Calculated properties

SrCaSb (space group I4/mmm, No. 139), 2 GPa / vdW-DF-C09 / cell volume per atom: 31.7 Å³/atom